Simulation summary

* In3Al3GaP2As5 [Cm]: GGA-PBEsol GH 35.59 GPa, Young's modulus (Voigt–Reuss–Hill average) 90.77 GPa, max. Γ phonon freq. (computed cell) 411.8 cm^-1, mixing enthalpy with respect to Cm In3Al4P2As5 and Cm In3Ga4P2As5 1.670 meV atom⁻¹, isotropic Poisson ratio (VRH) 0.275, hardness (Vickers, empirical estimate) 5.374 GPa
* CoPt2Rh12 [I4/m]: PET-OMat-S (machine-learned potential) GH 131.5 GPa, Young's modulus (Voigt–Reuss–Hill average) 332.2 GPa, C11 386.6 GPa, C12 147.2 GPa, C13 168.3 GPa, C33 365.9 GPa
* Be1 Hg3 Te4 [I-42m]: MACE-MPA-0 (machine-learned potential) GH 15.04 GPa, Young's modulus (Voigt–Reuss–Hill average) 39.73 GPa, C11 49.03 GPa, C12 30.67 GPa, C13 31.27 GPa, C33 48.28 GPa
* Co1 Cu2 Ni1 [C2/m]: EAM (force field) GH 63.22 GPa, Young's modulus (Voigt–Reuss–Hill average) 164.1 GPa, max. Γ phonon freq. (computed cell) 299.1 cm^-1, mixing enthalpy with respect to Pmma NiCu and Pmma CoCu 0.586 meV atom⁻¹, isotropic Poisson ratio (VRH) 0.298, longitudinal sound velocity vl (polycrystalline) 4.985 km/s
* Au2 Rh1 Zn3 [P4/mmm]: PET-OMat-S (machine-learned potential) GH 33.72 GPa, Young's modulus (Voigt–Reuss–Hill average) 92.66 GPa, C11 154.4 GPa, C12 108.3 GPa, C13 110.0 GPa, C33 138.0 GPa
* O3 Sn2 Zn1 [Pmn21]: MACE-MPA-0+D3(BJ) (machine-learned potential) GH 10.90 GPa, Young's modulus (Voigt–Reuss–Hill average) 28.20 GPa, isotropic Poisson ratio (VRH) 0.293
* N1 Sc3 Si1 [P4/mbm]: PET-OMAD-S (machine-learned potential) GH 69.57 GPa, Young's modulus (Voigt–Reuss–Hill average) 174.6 GPa, C11 220.8 GPa, C12 70.45 GPa, C13 69.85 GPa, C33 208.1 GPa
* Cu2SiSe4 [I-42m]: PET-OMat-S (machine-learned potential) GH 11.21 GPa, Young's modulus (Voigt–Reuss–Hill average) 30.49 GPa, C11 40.78 GPa, C12 30.40 GPa, C13 33.69 GPa, C33 55.71 GPa
* Ca1 Ga2 Sn1 [Pnma]: PET-OMAD-S (machine-learned potential) GH 20.10 GPa, Young's modulus (Voigt–Reuss–Hill average) 51.69 GPa, isotropic Poisson ratio (VRH) 0.286, longitudinal sound velocity vl (polycrystalline) 3.521 km/s, vt (polycrystal) 1.928 km/s, elastic Debye temperature θD 225.4 K
* Cd4ZnS3Se2 [Cm]: PET-OMAD-S (machine-learned potential) GH 18.62 GPa, Young's modulus (Voigt–Reuss–Hill average) 50.49 GPa, isotropic Poisson ratio (VRH) 0.355, longitudinal sound velocity vl (polycrystalline) 4.012 km/s, vt (polycrystal) 1.900 km/s, elastic Debye temperature θD 218.4 K
* Cd1 Cs1 Cu1 Se2 [Cmme]: PET-OMAD-S (machine-learned potential) GH 8.21 GPa, Young's modulus (Voigt–Reuss–Hill average) 21.60 GPa, isotropic Poisson ratio (VRH) 0.316, longitudinal sound velocity vl (polycrystalline) 2.365 km/s, vt (polycrystal) 1.226 km/s, elastic Debye temperature θD 133.9 K
* As4 Au2 La3 [C2/m]: MACE-MPA-0 (machine-learned potential) GH 23.76 GPa, Young's modulus (Voigt–Reuss–Hill average) 63.36 GPa, isotropic Poisson ratio (VRH) 0.333, longitudinal sound velocity vl (polycrystalline) 3.420 km/s, vt (polycrystal) 1.710 km/s, elastic Debye temperature θD 194.8 K